First-principles data

Formula	Space group	Case	Method	Remark	Calculated widest band gap in the vicinity of the Fermi level [eV]	Calculated occupied-unoccupied gap [eV]	Total magnetic moment per cell [μ_B]	max. atomic spin moment m_s [μ_B]
Ag6SiSO8	I4_1/amd	Nb-for-Ag substitution (5-fold site), 1 in 12	HISS	doubtful: the moment doesn't fit the electron count, so bands are partly filled on this k-mesh	0.580	0.000	1	0.470